First-principles data

| Compound | Space group | Case | Functional | Remark | Result |
|---|---|---|---|---|---|
| CsSbCl6 | R-3, rhombohedral | - | LDA | - | bulk modulus B_0 20 GPa |
| ReGa | P213, cubic | - | PBEsol | - | electronic DOS in a window of about ±0.2 eV centered on the Fermi energy 0.818 states/eV per atom |
| CuBiOTe | P4/nmm | -1.5% uniaxial strain along [100] | PBEsol | - | cell volume per atom 18.9 Å3/atom |
| In2Sc3P3N2 | C2/m, monoclinic | - | HSE06 | - | computed electronic band gap 0.00 eV |
| Zr3Co | Cmcm, orthorhombic | shear strain of +1.5% between the [010] and [001] directions | PET-OMAD-S (machine-learned potential) | - | E(ε) − E(0) 0.418 meV atom⁻¹; σ_shear 0.486 GPa |
| HfSH2 | R3m, rhombohedral | - | HSE06 | - | computed minimum direct band gap 1.172 eV |
| Ti3TaN | Pm-3m, cubic | - | vdW-DF-cx | - | cell volume per atom 14.2 Å3/atom |
| NaSc2BiO6 | R3 | at 16 GPa | HSE06 | without LO-TO splitting | highest phonon wavenumber at q = 0 (without LO–TO splitting) 730 1/cm |